Task: estimate the HSE06@PBE result for AlB₂N₃ (Cmc2₁).
Answer: calculated band gap 5.82 eV

Task: estimate the r2SCAN result for LaIrSi3 (I4mm) (-3% biaxial strain in the (001) plane, other dimensions held).
Answer: density of states within about 0.2 eV of the Fermi level 0.286 states/eV per atom, energy relative to the unstrained cell 32.15 meV/atom and mean in-plane stress, positive in tension -10.12 GPa